Calculated properties

When the initial uptake of bis(cyclopentadienyl)ruthenium after the inhibitor acetylacetone (enol) (100 Pa; a full layer wherever it stays) on clean Ru(0001) vs. SiOCH modelled as methylated a-SiO2 with 2.8 Si-CH3/nm² and 1.4 OH/nm² (precursor at 10 Pa) is calculated with transition-state theory on rev-vdW-DF2//r2SCAN+rVV10 (no better than guessing on published processes) (remark: this method missed its lab check on sticking probabilities; first steps on ideal surfaces, not a film's selectivity; one patch of a glass that a learned potential made; the slab may have a lower form; this approach missed its lab check on selectivity; uptake on Ru(0001) may be too high; uptake on SiOCH may be too low), the log10 of the uptake rate on Ru(0001) over that on SiOCH (150 °C) is 10.8, the log10 of the uptake rate on Ru(0001) over that on SiOCH (250 °C) is 7.8 and the log10 of the uptake rate on Ru(0001) over that on SiOCH (350 °C) is 6.0.